DFT results

| Compound | Space group | System | Functional | Result |
|---|---|---|---|---|
| hexagonal PtPb | - | (11-20) surface, 6.5 Å thin film | DFT (PBEsol) | average nearest-neighbor distance 2.747 Å; slab thickness between the outermost nuclei 4.280 Å; closest atom–atom distance 2.734 Å |
| PdTaNbS6 | Cm | - | PBE+D3(BJ) | cell parameter a 11.57 Å; lattice constant b 3.238 Å; cell parameter along the c axis 9.818 Å; density ρ 5.695 g/cm3; average nearest-neighbor distance 2.399 Å; ∠(a, c) of the conventional cell 114.8 degrees |